When a pair made of arsenic at the nitrogen position and boron at the gallium position (As(N)–B(Ga)) in gallium nitride (defect charge +2, C1 point symmetry) is calculated with RPBE at r²SCAN's lattice, the mean distance from B to 3 N neighbours (for the defect's B) is 1.541 Å.